Calculated properties

| Compound | Case | Method | Remark | Result |
|---|---|---|---|---|
| interstitial H in amorphous InGaZnO4 of low density (5.53 g/cm³) | 168-atom sample no. 8 | HISS + transition-state theory with r2SCAN prefactors | a learned potential made the glass; the activation energy is too high, to judge by measurements | log10 of the diffusivity's Arrhenius prefactor in cm²/s (charge +1, 100 to 400 °C) -1.0 |
| a-Ga$_2$O$_3$ with interstitial H | 180-atom model no. 7 | HSE06 + transition-state theory with r2SCAN prefactors | a learned potential made the glass; the activation energy is too high, to judge by measurements | log10 of the diffusivity's Arrhenius prefactor in cm²/s (charge +1, 100 to 400 °C) -1.8 |
| oxygen vacancy in amorphous indium–gallium–zinc oxide (In:Ga:Zn atomic ratio 2:1:3) | 162-atom model no. 7 | HSE06 (relaxed in HSE06) + transition-state theory with r2SCAN prefactors | a learned potential made the glass; not checked against measurements | log10 of the diffusivity's Arrhenius prefactor in cm²/s (charge +2, 100 to 400 °C) -1.0 |
| oxygen vacancy in amorphous indium–gallium–zinc oxide (In:Ga:Zn atomic ratio 2:3:1) | 174-atom model no. 6 | HISS + transition-state theory with r2SCAN prefactors | a learned potential made the glass; not checked against measurements; a lower path may be missing | log10 of the diffusivity's Arrhenius prefactor in cm²/s (charge +2, 100 to 400 °C) -0.8 |
| H_i in a-In-Ga-Zn-O (In:Ga:Zn = 1:2:1) | 171-atom model no. 5 | HSE06 (relaxed in HSE06) + transition-state theory with r2SCAN prefactors | a learned potential made the glass; the activation energy is too high, to judge by measurements; the highest saddle's energy is only estimated | log10 of the diffusivity's Arrhenius prefactor in cm²/s (charge +1, 100 to 400 °C) -1.5 |
| H_i in a-In-Ga-Zn-O (In:Ga:Zn = 2:1:2) | 161-atom model no. 5 | HISS + transition-state theory with r2SCAN prefactors | a learned potential made the glass; the activation energy is too high, to judge by measurements | log10 of the diffusivity's Arrhenius prefactor in cm²/s (charge +1, 100 to 400 °C) -1.3 |
| interstitial H in non-crystalline In-Ga oxide of metal ratio In:Ga = 1:2 | 180-atom model no. 4 | HISS + transition-state theory with r2SCAN prefactors | a learned potential made the glass; the activation energy is too high, to judge by measurements | log10 of the diffusivity's Arrhenius prefactor in cm²/s (charge +1, 100 to 400 °C) -1.3 |